Simulation summary

r²SCAN run on SrRhCuSb2 (P4/nmm, no. 129) finished: distance between the nearest copper and antimony atoms = 2.58 Å, distance between the nearest rhodium and antimony atoms = 2.65 Å, distance between the nearest strontium and rhodium atoms = 3.43 Å
r2SCAN+rVV10 shifted to the HSE06 gap run on Rb3Bi2Br3Cl6 (P321, no. 150) finished: zero-frequency electronic refractive index = 1.92, high-frequency dielectric constant = 3.70, refractive index at 589 nm = 2.01, birefringence Δn at long wavelengths = 0.026, birefringence Δn at 589 nm = 0.034, Vd = 14
r²SCAN run on AEL-type AlPO4 finished: Al 3p electron count per atom (filled states) = 0.7, VBM-referenced center of mass of the occupied Al 3p partial DOS = -4.41 eV, P 3p electron count per atom (filled states) = 1.1, VBM-referenced center of mass of the occupied P 3p partial DOS = -5.22 eV, O 2p electron count per atom (filled states) = 5.1, VBM-referenced center of mass of the occupied O 2p partial DOS = -2.72 eV
r2SCAN+rVV10 run on BiSb3Te6 (Cm, no. 8) finished: stiffness matrix element C44 = 30.1 GPa, stiffness matrix element C55 = 22.6 GPa, stiffness matrix element C66 = 18.2 GPa, stiffness matrix element C15 = -3.3 GPa, stiffness matrix element C25 = 10.4 GPa, stiffness matrix element C35 = -11.4 GPa
r²SCAN run on In24Sn5 (I-43m, no. 217) finished: mass density = 7.12 g/cm3
r²SCAN run on Y3IrIn3Ge2 (P-62m, no. 189) finished: free-carrier plasma energy without interband screening = 2.87 eV, unscreened plasma energy (minimum over polarisation directions) = 2.69 eV, lowest plasmon energy ħω_pl = 13.90 eV, solar absorptance αs (opaque) = 51 %, light transmittance τv of a 10 nm layer = 20 %, hyperbolic bandwidth = 0.00 eV
r2SCAN+U run on BaMn3(BO3)4 (R32, no. 155) finished: resistivity × MFP, worst axis = 129 ×10⁻¹⁶ Ω m², degree of transport spin polarisation = 100 %
r²SCAN run on HfTi8 (I4/mmm, no. 139) finished: free-carrier plasma energy without interband screening = 4.55 eV, lowest plasmon energy ħω_pl = 17.22 eV, plasmonic quality factor −ε1/ε2 at 633 nm = 0.11, solar absorptance αs (opaque) = 40 %, light transmittance τv of a 10 nm layer = 27 %, hyperbolic bandwidth = 0.00 eV